Simulation summary

formula, space group, case, functional, remark, result, measured
zincblende CdS, -, "Ir replacing Cd, 1 in 16", PBEsol, doubtful, calculated widest DOS gap near the Fermi level EF 0.228 eV, "undoped CdS (cubic, F-43m): band gap = 2.5 eV (298 K)"
CrRh8, I4/mmm, "neutral Cr-on-Rh antisite (next to 2 Cr and 10 Rh), 27-atom cell, Rh-rich", vdW-DF-cx, doubtful: it includes the strain energy of another functional's geometry, E_form 0.6 eV, -
FeF3, "I41/amd, no. 141", "Pb replacing Fe, 1 in 8", WC, "doubtful: the moment doesn't fit the electron count, so bands are partly filled on this k-mesh", net spin magnetization integrated over the cell 4.202 μ_B; maximum atom-resolved spin moment 3.993 μ_B, -
HfCrS2Te2, "P2/m, no. 10", "2D form, 1 layer", LDA, -, workfunction 5.4 eV, -
(010) Rb2SrSn2Se4 surface, "C2/m, no. 12", 6.3 Å film, r2SCAN, -, E_surf 0.4 J/m^2, -
TlIn2WO3F3, "R3, no. 146", -, r2SCAN, doubtful: the cell and its end members may not have kept one structure, excess enthalpy over a mechanical mixture of R3 Tl3WO3F3 and R3 In3WO3F3 1.269 meV/atom, -
(110) MgScRhPt surface, "F-43m, no. 216", 8.9 Å film, PBEsol, -, workfunction 4.2 eV, -
rhombohedral BaBiO3, R-3, "Ta substituting for Ba, 1 in 8", rev-vdW-DF2, doubtful: it includes the strain energy of another functional's geometry, ΔE_sub -1.5 eV, -
(100) Zn2CdTe3 surface, "Cmc21, no. 36", 19.7 Å film, HSE06, -, conduction band minimum below the vacuum level 3.5 eV, -
(001) SnGe2 surface, "Imma, no. 74", "12.0 Å film, hydrogen-capped", HSE06, doubtful: it includes the strain energy of another functional's geometry, E_surf with the bulk solid and H2 molecules as reference states 0.587 J/m^2, -
CsCuSe, Cmcm, "(100) surface, 5.4 Å film", mBEEF, -, calculated min. direct gap 1.517 eV, -
BaZn, -, "(110)-cut slab, about 11 Å thick", PBEsol, -, workfunction 2.5 eV, -
(110) Sc4AuGa3 surface, "P4/mmm, no. 123", 7.1 Å film, PBEsol, doubtful, density of states within about 0.2 eV of the Fermi energy 0.991 states/eV per atom, -
UPTe, "I4/mmm, no. 139", "neutral Te-on-P antisite, 30-atom cell, from the pure elements", r2SCAN, doubtful: it includes the strain energy of another functional's geometry, E_form -0.4 eV, -
HfPd2In, -, "(110)-cut slab, about 10 Å thick, with Sn for the outermost In", HSE06, -, calculated electronic band gap 0.0 eV, -
CoPtNi2Si5, P3m1, -, r2SCAN, -, density of states within about 0.2 eV of the Fermi energy 0.362 states/eV per atom, -
In5GaP4As2, "Cm, no. 8", -, MACE-MPA-0 (machine-learned potential), -, ΔHf -0.3 eV per atom, -
TaWSe3Te, "Imm2, no. 44", -, r2SCAN+SOC, -, density of states within about 0.4 eV of the Fermi energy 0.384 states/eV per atom, -
ordered Mg0.4Hg0.2Zn0.4Se, "R3m, no. 160", -, PET-OMat-S (machine-learned potential), -, minimum optical phonon frequency ω_min at the Γ point (imaginary modes negative) 22.57 cm⁻¹, -
Bi2Te3, -, "neutral Te vacancy (site 3 of 3) in a sheet, 30-atom cell", PBEsol, -, calculated widest DOS gap near the Fermi level EF 0.677 eV; calculated highest occupied to lowest unoccupied eigenvalue gap 0.677 eV, -
Ta3GaC2, "P63/mmc, no. 194", "neutral C vacancy, 48-atom cell, from the pure elements", SevenNet-l3i5 (machine-learned potential), -, E_form 1.5 eV, -
(010) NaCoNi2O6 surface, "C2/m, no. 12", 12.5 Å film, SevenNet-l3i5 (machine-learned potential), -, E_surf 1.0 J/m^2, -
(010) Ta5Pd surface, "Cmmm, no. 65", 6.7 Å film, PET-MAD-S 1.6 (machine-learned potential), -, E_surf 3.0 J/m^2, -
(010) RbC surface, "Pnma, no. 62", 7.0 Å film, AM05, doubtful: it includes the strain energy of another functional's geometry, E_surf 0.3 J/m^2, -
Mg2Ir5AlB2, "P4/mbm, no. 127", "neutral Mg-on-Al antisite, 40-atom cell, from the pure elements", HSE06, doubtful: it includes the strain energy of another functional's geometry, E_form 1.9 eV, -
FeNi6, I4/mmm, "(100) surface, 3.7 Å film", r2SCAN, -, workfunction 4.2 eV, -
(001) TiAu2Zn2 surface, "Cmcm, no. 63", 4.3 Å film, BEEF-vdW, -, density of states within about 0.2 eV of the Fermi energy 0.877 states/eV per atom, -
PdZn5, Amm2, -, HSE06, -, mean atomic volume 14 Å^3/atom, -
(001) ordered CdS0.5Se0.5 surface, "Pmmn, no. 59", 7.8 Å film, r2SCAN+rVV10, -, conduction band minimum below the vacuum level 4.9 eV, -
BiSbSeTe2, -, "neutral Sb vacancy (site 3 of 3) in a sheet, 30-atom cell, from the pure elements", PBEsol, "doubtful: the cell, or its vacuum, may be too small for this result", E_form 1.9 eV, -
(010) Mg2AgInSe4 surface, "Cm, no. 8", 4.3 Å film, r2SCAN+rVV10, -, VBM depth below vacuum 6.0 eV, -
LaPd6Bi, "P4/mmm, no. 123", "Li replacing Pd (next to 4 La and 8 Pd), 1 in 24", r2SCAN, -, ΔE_sub 0.7 eV, -